Computed values

An O atom (neighbours Ga at 1.85 Å (which has 4 O), Ga at 1.88 Å (4 O), In at 2.23 Å (5 O); 2.75 Å from the defect) at interstitial H (charge -1; as H on metal; nearest metals In at 1.7 Å, Ga at 2.7 Å, Zn at 3.0 Å, Zn at 3.3 Å and Ga at 3.5 Å) in amorphous InGaZnO4 of low density (5.24 g/cm³) was studied in HSE06 on r2SCAN geometries (remark: such values missed their lab check; a learned potential made the glass; usually not the lowest form at this charge), where its ¹⁷O NMR quadrupolar coupling parameter C_Q equals 5.71 MHz and its asymmetry parameter η of the electric field gradient tensor equals 0.63.